Crystal  Symmetry  Case  Functional  Remark  Effective mass of electrons [m_0]
HfTeO5  Pnma  -  PBE  -  0.59
ordered Sb2S1.5Te1.5  C2/m  -  PW91  -  0.16
ScGe2SbS5  P3m1  2D form, 1 layer thick  rev-vdW-DF2  -  1.19
SnHfSiO6  P2  -  RPBE  -  1.03
HfGeZrTiO8  I-4  -  PBEsol  -  2.37
Sn3S2Se4  Cm  -  PBEsol  -  0.28
ordered Cd0.25Mg0.25Zn0.5Se0.5Te0.5  Cmm2  -  PBEsol  -  0.09
ordered LiBa0.5Ca0.5H3  Fm-3m  -  LDA  -  0.40
Cs4AgAu3O4  Fmm2  -  PBE+D3(BJ)  -  0.39
KAgNa2Ti2O6  C2  -  AM05  -  0.65
GaTeCl  Pnnm  sheet, 2 layers  r2SCAN+D3(BJ)  -  0.31
ordered As2Se1.5S1.5  -  2D form  revTPSS  -  0.89
YInAlGaO6  R3  -  LDA  -  0.33
ordered MoS1.5Te0.5  Cm  2D form, 1 layer thick  r2SCAN+D3(BJ)  -  0.49
BaPbHfZrO6  Pmmm  -  PBEsol  doubtful  0.64
β-PbO  Pbcm  -  PBE+D3  -  0.30
ordered BiOI0.5Br0.5  Pmn21  -  PBEsol  -  0.57
ordered Sn0.25Si0.75O2  C2  -  SCAN  -  0.71
SrCdSbF  P4/nmm  -  GLLB-SC  -  0.21
PbC2O4  P-1  sheet, 2 layers  LDA  -  3.52
PtSeTe  -  2D form  PBE  -  0.94
YNbO4  P21  -  PBE  -  2.01
HfGeSi4N8  Pm  -  GFN1-xTB (tight binding)  doubtful  7.45
ZrSSe  C2/m  2D form, 1 layer thick  rev-vdW-DF2  -  0.67